{"formula": "Ru2TbSi2(001) surface", "sg": "I4/mmm, #139", "case": "differently terminated", "xc": "r²SCAN", "specific surface energy [J m⁻²]": 1.68}
{"formula": "VAuS2(11-20) surface", "sg": "P-6m2, #187", "xc": "GGA-PBE", "specific surface energy [J m⁻²]": 0.97}
{"formula": "Ba2La2Bi3", "sg": "I213", "case": "(100) surface", "xc": "GGA-PBE", "specific surface energy [J m⁻²]": 0.53}
{"formula": "CuYTe2(0001) surface", "sg": "P63mc, #186", "xc": "r2SCAN+rVV10", "remark": "may be polar", "specific surface energy [J m⁻²]": 0.42}